* half-Heusler ScRhTe: r²SCAN rigidity modulus 52 GPa, tensile modulus 137 GPa
* rhombohedral BiCuP2S6 [R-3, no. 148]: r2SCAN+rVV10 rigidity modulus 15 GPa, tensile modulus 39 GPa
* orthorhombic Ti3ZnN [Cmcm, no. 63]: r²SCAN rigidity modulus 107 GPa, tensile modulus 262 GPa
* cubic titanium dioxide (TiO2) [Fd-3m, no. 227]: r²SCAN rigidity modulus 18 GPa, tensile modulus 52 GPa; vs expt.: TiO2 (phase not stated): shear modulus 111 GPa, Young's modulus 282 GPa (bulk)
* VRuP2 [Pmc21]: r²SCAN rigidity modulus 113 GPa, tensile modulus 280 GPa
* CuMg2AlSe4 [Pmn21]: r²SCAN rigidity modulus 21 GPa, tensile modulus 57 GPa
* monoclinic TlGe3SbTe5 [Cm, no. 8]: r2SCAN+rVV10 rigidity modulus 17 GPa, tensile modulus 43 GPa
* marcasite-type ruthenium dinitride: r²SCAN rigidity modulus 181 GPa, tensile modulus 454 GPa
* cubic ordered In0.875Al0.125Bi [F-43m, no. 216]: r2SCAN+rVV10 rigidity modulus 17 GPa, tensile modulus 46 GPa
* orthorhombic Dy4Ni3Ir [Pmm2, no. 25]: r²SCAN rigidity modulus 25 GPa, tensile modulus 70 GPa
* Ti2AlN MAX phase: r²SCAN rigidity modulus 130 GPa, tensile modulus 310 GPa; vs expt.: shear modulus 124 GPa (MAX phase, hexagonal), Young's modulus 285 GPa (211 MAX phase)
* Co2SiO4 [Imma]: r2SCAN+U rigidity modulus 83 GPa, tensile modulus 218 GPa; vs expt.: Co2SiO4 (phase not stated): shear modulus 62 GPa (300 K, isotropic average)
* hexagonal La3AgSiS7 [P6_3, no. 173]: r2SCAN+rVV10 rigidity modulus 36 GPa, tensile modulus 91 GPa
* monoclinic BiInS2 [P2_1/m, no. 11]: r²SCAN rigidity modulus 15 GPa, tensile modulus 41 GPa
* orthorhombic Sr4SnO6 [Cmce, no. 64]: r²SCAN rigidity modulus 57 GPa, tensile modulus 146 GPa
* cubic CuInAl4S8 [F-43m, no. 216]: r²SCAN rigidity modulus 44 GPa, tensile modulus 114 GPa
* In2SnSe4 [Cc]: r2SCAN+rVV10 rigidity modulus 16 GPa, tensile modulus 39 GPa
* orthorhombic Mn2FeGe3 [Cmmm, no. 65]: r²SCAN rigidity modulus 83 GPa, tensile modulus 205 GPa
* ReGe2 [C2/m]: r²SCAN rigidity modulus 104 GPa, tensile modulus 259 GPa
* cubic CuZr4Se8 [F-43m, no. 216]: r²SCAN rigidity modulus 26 GPa, tensile modulus 67 GPa
* Zr3AlC2 MAX phase [P63/mmc]: r2SCAN+rVV10 rigidity modulus 115 GPa, tensile modulus 275 GPa
* rhombohedral BiSb3Te6 [R3m, no. 160]: r2SCAN+D4 rigidity modulus 18 GPa, tensile modulus 45 GPa; vs expt.: Bi0.5Sb1.5Te3 (alloy, R-3m): shear modulus 21.1 GPa (initial sample before powdering, 4 mass% excess Te, ultrasonic), Young's modulus 45 GPa (polycrystal, ball milled, spark plasma sintered, grain size about 63 um, PEM)
* triclinic IrZn16Sn15As24N8 [P1, no. 1]: r²SCAN rigidity modulus 38 GPa, tensile modulus 99 GPa
* trigonal Sr24Sb7(BO3)8P [P-3m1, no. 164]: r²SCAN rigidity modulus 39 GPa, tensile modulus 95 GPa
* Ge2Se3 [P21/c]: r²SCAN rigidity modulus 12 GPa, tensile modulus 29 GPa; vs expt.: Ge2Se3 (amorphous): shear modulus 8.86 GPa (glass, listed for glass transition range)
* monoclinic Hf2WO6 [C2/m, no. 12]: r2SCAN+U+rVV10 rigidity modulus 106 GPa, tensile modulus 272 GPa
* cubic barium nickel tungstate (Ba2NiWO6) [Fm-3m, no. 225]: r2SCAN+U+rVV10 rigidity modulus 81 GPa, tensile modulus 206 GPa
* orthorhombic BaRhIn2 [Cmcm, no. 63]: r²SCAN rigidity modulus 25 GPa, tensile modulus 64 GPa
* stannite-type CZTSe: r2SCAN+rVV10 rigidity modulus 26 GPa, tensile modulus 70 GPa
* tetragonal ZrTi2S [P4_2/n, no. 86]: r²SCAN rigidity modulus 72 GPa, tensile modulus 184 GPa
* monoclinic Sc5Se8 [C2/m, no. 12]: r2SCAN+rVV10 rigidity modulus 23 GPa, tensile modulus 60 GPa
* Y16VMo15O48 [P-1]: r2SCAN+U rigidity modulus 68 GPa, tensile modulus 183 GPa